Computed values

1. monoclinic ZrO2 (P21/c, #14), Sc–La defect pair (Sc(Zr)–La(Zr)), charge -1, spin 1/2, about C1 symmetry, nucleus: Zr with 7 O at 2.03 to 2.35 Å, 3.84 Å from the atom with the most spin: HSE06 (remark: this charge is never the stable one) quadrupole coupling eQVzz/h of ⁹¹Zr -24.5 MHz, field-gradient asymmetry η 0.86, net spin on the atom (in its Voronoi cell) 0.002 electrons, net p spin on the atom (in its PAW sphere) 0.001 electrons